(112)-oriented Ag2HgSiS4 surface (space group I-42m); DFT-r2SCAN; surface energy per unit area 0.41 J/m^2
ZnZrNb2O8 (space group P2), (111) surface; r2SCAN+rVV10; surface energy per unit area 1.44 J/m^2
Ho-Rh-Ga compound Ho3Rh3Ga8 (space group Immm), (123) slab; DFT-r2SCAN; surface energy per unit area 1.35 J/m^2
(101)-oriented Tl2SeBr4Cl2 surface (space group I4/mmm); DFT-r2SCAN; surface energy per unit area 0.07 J/m^2
(100)-oriented Cu6ZnFe2Sn3S12 surface (space group I-4); DFT-r2SCAN; surface energy per unit area 0.96 J/m^2
(001)-oriented CuAl2AsSe2 surface (space group I-4m2); r2SCAN+rVV10; surface energy per unit area 0.46 J/m^2
Cu2ZnSiTe3S (space group Cm), (010) surface; DFT-r2SCAN; surface energy per unit area 0.49 J/m^2
barium iridium nitride Ba3IrN3 (space group P63/m), (10-11) slab; r2SCAN+rVV10; surface energy per unit area 0.76 J/m^2
RuIr3O8 (space group Immm), (010) surface; DFT-r2SCAN; surface energy per unit area 1.69 J/m^2
Y-Al compound YAl (space group Pm-3m), (211) slab; DFT-r2SCAN; surface energy per unit area 1.26 J/m^2
thorium niobium carbide ThNbC2 (space group R-3m), (10-14) slab; r2SCAN+rVV10; surface energy per unit area 1.37 J/m^2
lead zirconium oxide PbZrO4 (space group P21212), (001) slab; DFT-r2SCAN; surface energy per unit area 1.12 J/m^2